Computed values

When the 119Sn Mössbauer effect in Mg-Pt-Sn compound Mg$_3$Pt$_4$Sn [I4/mmm] is calculated with r²SCAN, the isomer shift (IS) at the Sn site relative to CaSnO$_3$ or SnO$_2$ is 1.37 mm/s and the ΔE$_Q$(Sn) is -0.01 mm/s.

We ran r²SCAN on strontium lanthanum rhodium oxide (SrLaRhO$_4$) [I4mm] and found that its mean atomic volume is 13.9 A^3/atom.

We ran r2SCAN with spin–orbit coupling on Sr$_3$H$_5$F [Cmcm] and found that its electronic band gap at the r2SCAN+SOC level is 1.96 eV.

We ran r2SCAN+U on Ce$_2$TeF$_4$ [R$\bar{3}$m] and found that its valence-band hole effective mass within the ab plane is 0.61 m_e.

We ran r2SCAN+rVV10 on PbSnCl6 [R-3] and found that its formation energy per atom is -1.28 eV atom⁻¹.

When the Sr-Rh-Zn compound SrRhZn$_3$ [P4/nmm] is calculated with r²SCAN, the 4d orbital population per Rh atom (occupied states) is 8.9, the rhodium 4d band centre (filled states only, Fermi level at zero) is -2.24 eV, the 3d orbital population per Zn atom (occupied states) is 10 and the zinc 3d band centre (filled states only, Fermi level at zero) is -7.21 eV.

We ran HSE06 on CsHg2MnCl8 [P-1] and found that its computed E$_g$ (direct) is 2.64 eV and its computed SOC-corrected band gap is 2.55 eV.

We ran r2SCAN+rVV10 on C15H13BrN2O [P21] and found that its splitting of the top two valence bands is 0.00 eV.